{"formula": "tetragonal ScRhAu2", "sg": "P4/mmm", "xc": "r2SCAN", "density [g/cm³]": 13.54, "states at Fermi level [per eV per atom]": 0.175}
{"formula": "TiCr2Ni9", "sg": "P4/mmm", "xc": "PBEsol", "density [g/cm³]": 8.64, "energy above competing phases [meV/atom]": 38, "states at Fermi level [per eV per atom]": 0.75}